Calculated properties

## In2O(PO4) (P-1), electrons
HSE06 + spin-orbit coupling results
Seebeck coefficient α for a doping density of 1e+18/cm³ at 600 K: -578 μV K⁻¹
Seebeck coefficient α for a doping density of 1e+19/cm³ at 600 K: -380 μV K⁻¹
Seebeck coefficient α for a doping density of 1e+20/cm³ at 600 K: -194 μV K⁻¹
Seebeck coefficient α for a doping density of 1e+21/cm³ at 600 K: -55 μV K⁻¹